r²SCAN gives Ta$_{2}$Al$_{3}$Sn in Fmmm, No. 69 a mean distance from Al to its 15 nearest neighbours of 3.495 Å.